DFT results

| Crystal | Symmetry | Theory | Density ρ [g/cm³] | Energy relative to competing phases [meV per atom] | E_coh [eV/atom] | Electronic density of states at the Fermi level N(EF) [per eV per atom] |
|---|---|---|---|---|---|---|
| Nb17V6Tc8O16 | P4mm | DFT (r2SCAN) | 8.00 | 67 | 6.56 | 0.39 |
| Zn3AsS2 | Imm2 | DFT (r2SCAN) | 4.57 | 119 | 2.79 | 0.27 |